Calculations on a rutile-type TiO2–ZrO2 superlattice with (110) interfaces (1 cation layers alternating with 1, unstressed Pc phase) with r2SCAN+rVV10 (remark: not checked against measurements) yield a mean bond length of Ti of 1.940 Å, a shortest bond of Ti of 1.801 Å, an effective coordination number of Ti of 4.9, a largest displacement of Ti from its ideal site of 0.26 Å, a mean bond length of Zr of 2.075 Å and a shortest bond of Zr of 2.054 Å.

With r2SCAN+rVV10, we obtain for TiO2:Mg (α-PbO2 structure, 1 Mg_Ti and 1 V_O in the 8-f.u. cell) (lowest-energy configuration found, zero stress, space group P1) (remark: not checked against measurements; the α-PbO2-type cell's phonons weren't tested) a mean bond length of Ti of 1.920 Å, an effective coordination number of Ti of 5.2, a mean bond length of Mg of 1.997 Å and an effective coordination number of Mg of 4.8.

Calculations on rutile TiO2 with 1 Zr for Ti in 8 formula units ((110) film at -2% biaxial strain, space group Imm2) with r2SCAN+rVV10 (remark: not checked against measurements; for one orientation of the dopants) yield a mean bond length of Ti of 1.939 Å, a shortest bond of Ti of 1.878 Å, an effective coordination number of Ti of 5.9, a largest displacement of Ti from its ideal site of 0.11 Å, a mean bond length of Zr of 2.049 Å and a shortest bond of Zr of 2.022 Å.

Calculations on Ruddlesden-Popper Sr2TiO4 with 2 La for Sr and 2 Na for Sr in 4 formula units (lowest arrangement found, stress-free, space group Cmm2) with r2SCAN+rVV10 (remark: not checked against measurements) yield a mean bond length of Ti of 1.919 Å, a shortest bond of Ti of 1.771 Å, an effective coordination number of Ti of 5.3, a largest displacement of Ti from its ideal site of 0.25 Å and a largest displacement of O from its ideal site of 0.22 Å.

With r2SCAN+rVV10, we obtain for rutile-phase TiO2 containing 2 La in place of Ti and 1 vacant O site per 8 formula units (most energetically favorable configuration examined, (110) film with -2% biaxial misfit strain, symmetry P1) (remark: not checked against measurements; the rutile cell is probably only metastable; the rutile cell is partly reconstructed; for one orientation of the dopants) a mean bond length of Ti of 1.889 Å, a shortest bond of Ti of 1.721 Å, an effective coordination number of Ti of 4.8, a largest displacement of Ti from its ideal site of 0.84 Å, a mean bond length of La of 2.390 Å and a shortest bond of La of 2.299 Å.

With r2SCAN+rVV10, we obtain for a cell of 8 TiO2 units in the α-PbO2 structure with 1 Ti exchanged for Al and 1 O for F (lowest-energy configuration found, zero stress, space group P1) (remark: not checked against measurements; the α-PbO2-type cell's phonons weren't tested) a mean bond length of Ti of 1.932 Å, an effective coordination number of Ti of 5.4, a mean bond length of Al of 1.893 Å and an effective coordination number of Al of 6.

Calculations on anatase TiO2 with 2 Y for Ti and 1 O vacancy in 24 formula units (lowest arrangement found, stress-free, space group Pm) with r2SCAN+rVV10 (remark: not checked against measurements) yield a mean bond length of Ti of 1.938 Å, an effective coordination number of Ti of 5.7, a mean bond length of Y of 2.192 Å and an effective coordination number of Y of 5.7.

Calculations on rutile-phase TiO2 doped substitutionally with 1 In in place of Ti and interstitially with 1 H per 8 formula units (lowest-energy configuration found, zero stress, space group P1) with r2SCAN+rVV10 (remark: not checked against measurements) yield a mean bond length of Ti of 1.945 Å, a shortest bond of Ti of 1.831 Å, an effective coordination number of Ti of 5.6, a largest displacement of Ti from its ideal site of 0.22 Å, a mean bond length of In of 2.128 Å and a shortest bond of In of 2.097 Å.

Calculations on anatase TiO2 ((001) film at 0% biaxial strain, space group I41/amd) with r2SCAN+rVV10 (remark: not checked against measurements) yield a mean bond length of Ti of 1.945 Å, a shortest bond of Ti of 1.929 Å, an effective coordination number of Ti of 6, a largest displacement of Ti from its ideal site of 0.00 Å and a largest displacement of O from its ideal site of 0.00 Å.

Calculations on rutile-phase TiO2 ((101)-oriented film strained by 25% of its lattice mismatch with RhO2, P21/c phase) with r2SCAN+rVV10 (remark: not checked against measurements) yield a mean bond length of Ti of 1.952 Å, a shortest bond of Ti of 1.944 Å, an effective coordination number of Ti of 6, a largest displacement of Ti from its ideal site of 0.00 Å and a largest displacement of O from its ideal site of 0.01 Å.

With r2SCAN+rVV10, we obtain for anatase TiO2 with 1 Ga for Ti and 1 interstitial H in 8 formula units (lowest arrangement found, stress-free, space group P1) (remark: not checked against measurements) a mean bond length of Ti of 1.944 Å, a shortest bond of Ti of 1.849 Å, an effective coordination number of Ti of 5.9, a largest displacement of Ti from its ideal site of 0.12 Å, a mean bond length of Ga of 1.966 Å and a shortest bond of Ga of 1.919 Å.

Calculations on anatase TiO2:Be (1 Be replacing Ti, 1 O vacancy, 16-formula-unit cell) (lowest-energy configuration found, zero stress, space group P1) with r2SCAN+rVV10 (remark: not checked against measurements) yield a mean bond length of Ti of 1.932 Å, an effective coordination number of Ti of 5.7, a mean bond length of Be of 1.563 Å and an effective coordination number of Be of 3.

Calculations on anatase TiO2 co-doped with 1 Sr and 2 Ta on Ti sites per 8 formula units (lowest-energy configuration found, zero stress, space group P1) with r2SCAN+rVV10 (remark: not checked against measurements) yield a mean bond length of Ti of 1.932 Å, a shortest bond of Ti of 1.744 Å, an effective coordination number of Ti of 5.5, a largest displacement of Ti from its ideal site of 0.33 Å, a mean bond length of Ta of 1.974 Å and a shortest bond of Ta of 1.902 Å.

With r2SCAN+rVV10, we obtain for rutile TiO2 with 1 Be for Ti and 2 interstitial H in 16 formula units (lowest arrangement found, stress-free, space group P1) (remark: not checked against measurements; the rutile cell is partly reconstructed; the rutile cell can't hold a distortion that may lower it) a mean bond length of Ti of 1.946 Å, a shortest bond of Ti of 1.798 Å, an effective coordination number of Ti of 5.7, a largest displacement of Ti from its ideal site of 0.24 Å, a mean bond length of Be of 1.636 Å and a shortest bond of Be of 1.574 Å.

Calculations on α-PbO2-type TiO2 with 2 N for O and 1 O vacancy in 16 formula units (lowest-energy configuration found, zero stress, space group P1) with r2SCAN+rVV10 (remark: not checked against measurements; the α-PbO2-type cell's phonons weren't tested) yield a mean bond length of Ti of 1.939 Å and an effective coordination number of Ti of 5.4.

Calculations on anatase-phase TiO2 with 1 Ti replaced by Gd and 1 O replaced by F in a cell of 8 formula units (lowest-energy configuration found, relaxed to zero stress, space group Cm) with r2SCAN+rVV10 (remark: not checked against measurements) yield a mean bond length of Ti of 1.937 Å, a shortest bond of Ti of 1.845 Å, an effective coordination number of Ti of 5.8, a largest displacement of Ti from its ideal site of 0.30 Å, a mean bond length of Gd of 2.247 Å and a shortest bond of Gd of 2.154 Å.